{"formula": "amorphous In-Ga-Zn-O (In:Ga:Zn = 1:3:2)", "case": "O atom (bonded to 1 In and 2 Ga; to 2 Ga without the defect; 2.57 Å from the defect) at an O vacancy holding one H (charge -1; as H on metal; the missing O was bonded to 2 In and 1 Ga; nearest metals In at 1.4 Å, In at 1.8 Å, Ga at 2.3 Å, Zn at 3.4 Å and Zn at 3.4 Å)", "xc": "HSE06 on r²SCAN geometries", "remark": "such values missed their lab check; a learned potential made the glass; metals trap two of the electrons, and in HSE06 such forms are almost never as stable as charge +1", "C_Q (e²qQ/h) of ¹⁷O [MHz]": 4.34}
{"formula": "low-density non-crystalline InGaZnO4 (mass density 5.24 g/cm³)", "case": "O atom (bonded to 1 Ga and 2 Zn at 1.81 to 1.95 Å), quenched structure 5, no defects", "xc": "r²SCAN", "remark": "such values missed their lab check; a learned potential made the glass; the sign means little, as η is near 1", "C_Q (e²qQ/h) of ¹⁷O [MHz]": 4.05, "ηQ": 0.94}
{"formula": "amorphous In-Ga-Zn-O (In:Ga:Zn = 1:1:2)", "case": "O atom (bonded to 1 In, 1 Ga and 1 Zn; 1.58 Å from the defect) at interstitial H (charge +1; as a hydroxyl; nearest metals In at 2.5 Å, Zn at 2.5 Å, In at 2.7 Å, In at 2.7 Å and Zn at 2.7 Å)", "xc": "LAK on r²SCAN geometries", "remark": "such values missed their lab check; a learned potential made the glass", "C_Q (e²qQ/h) of ¹⁷O [MHz]": -3.12}
{"formula": "amorphous In-Ga-Zn-O (In:Ga:Zn = 1:1:4)", "case": "O atom (bonded to 3 Zn; 1.90 Å from the defect) at interstitial H (charge +1; as a hydroxyl; nearest metals Zn at 2.3 Å, Zn at 2.4 Å, Zn at 2.4 Å, Zn at 2.6 Å and Zn at 2.7 Å)", "xc": "LAK on r²SCAN geometries", "remark": "such values missed their lab check; a learned potential made the glass; includes a lasting rearrangement of the glass", "C_Q (e²qQ/h) of ¹⁷O [MHz]": 2.82}
{"formula": "amorphous In-Ga-Zn-O (In:Ga:Zn = 2:1:1)", "case": "O atom (bonded to 1 In, 1 Ga and 2 Zn; 2.70 Å from the defect) at interstitial H (charge -1; as a hydroxyl; nearest metals Zn at 2.1 Å, Zn at 2.3 Å, Ga at 2.3 Å, In at 2.7 Å and In at 3.0 Å)", "xc": "r²SCAN", "remark": "such values missed their lab check; a learned potential made the glass; it may ionize in a larger cell; metals trap two of the electrons, and in HSE06 such forms are almost never as stable as charge +1; the sign means little, as η is near 1", "C_Q (e²qQ/h) of ¹⁷O [MHz]": 2.77, "ηQ": 0.90}
{"formula": "amorphous Ga-Zn-O with Ga:Zn = 1:2", "case": "O atom (bonded to 1 Ga and 2 Zn at 1.81 to 1.99 Å), quenched structure 2, no defects", "xc": "r²SCAN", "remark": "such values missed their lab check; a learned potential made the glass; the sign means little, as η is near 1", "C_Q (e²qQ/h) of ¹⁷O [MHz]": -2.97, "ηQ": 0.96}
{"formula": "amorphous In-Ga-Zn-O (In:Ga:Zn = 3:1:2)", "case": "O atom (bonded to 3 In and 1 Zn; 3.61 Å from the defect) at an O vacancy holding one H (charge +1; as H on metal; the missing O was bonded to 2 In and 2 Zn; nearest metals Zn at 1.9 Å, In at 2.1 Å, In at 2.9 Å, Zn at 3.1 Å and Ga at 3.1 Å)", "xc": "LAK on r²SCAN geometries", "remark": "such values missed their lab check; a learned potential made the glass", "C_Q (e²qQ/h) of ¹⁷O [MHz]": -1.89}
{"formula": "amorphous In-Ga-Zn-O (In:Ga:Zn = 4:2:3)", "case": "O atom (bonded to 2 In and 1 Ga; 3.03 Å from the defect) at an O vacancy (charge +2; the missing O was bonded to 1 In, 1 Ga and 1 Zn; nearest metals Zn at 2.2 Å, In at 2.2 Å, Ga at 2.3 Å, Zn at 3.3 Å and In at 3.4 Å)", "xc": "r²SCAN", "remark": "such values missed their lab check; a learned potential made the glass", "C_Q (e²qQ/h) of ¹⁷O [MHz]": 5.20, "ηQ": 0.49}